Simulation summary

At the r²SCAN+rVV10 level, the (110) surface of CoCr₂Te₄ (C2/m, no. 12) (11.2 Å thin film) shows a net magnetization of 1.06 μB per atom.
At the HSE06+D3(BJ) level, Ti2PSe2 (R-3m) shows a calculated band-gap energy of 0.00 eV.
According to r2SCAN, the (112̄0) surface of Pb₄SSe₂Te (R3m, no. 160) (4.3 Å thin film) has an ionisation energy of 4.97 eV.
At the PET-OMat-S (machine-learned potential) level, the neutral V(Fe) defect in MnFeBr₄ (R3̄m, no. 166) (24-atom supercell, elemental reference states) (remark: doubtful: it includes the strain energy of another functional's geometry) shows an E_form of 0.33 eV.
At the HSEsol level, the (001) surface of Mo₂IrNiGe₂ (P4̄m2, no. 115) (12.6 Å thin film) shows a net magnetization of 0.28 μB per atom.
According to HSE12s, the neutral V(Ga) defect in Mg₃Pt₂PdGa₃ (P31m, no. 157) (27-atom supercell) has a near-Fermi-level density of states (DOS, window half-width ≈ 0.4 eV) of 0.289 states/eV per atom.
According to SCAN+rVV10, SrCa2Ga2 (I4/mmm) (remark: doubtful: it includes the strain energy of another functional's geometry) has a formation enthalpy of -0.33 eV atom⁻¹.
At the PBEsol level, La₂IrAg (R3̄m, no. 166) (remark: doubtful) shows a near-Fermi-level density of states (DOS, window half-width ≈ 0.2 eV) of 0.408 states/eV per atom.
According to BEEF-vdW, the (111) surface of Mg₆Si₂N (Fm3̄m, no. 225) (14.6 Å thin film) has an E_vac − E_F of 4.04 eV.
According to r2SCAN, the (110) surface of ordered Hf₀.₇₅Zr₀.₂₅C (P4/mmm, no. 123) (9.2 Å thin film) has an E_vac − E_F of 3.98 eV.
According to PBEsol, the Te(Se) defect (next to 1 In and 3 Sn) in In₃Sn₃Se₈ (R3̄m, no. 166) (1 out of 16) has a substitution energy of 0.47 eV.
According to HSE06, the (001) surface of Ba8AuIn2 (C2/m) (7.6 Å film) (remark: doubtful: it includes the strain energy of another functional's geometry) has a surface formation energy of 0.46 J m⁻².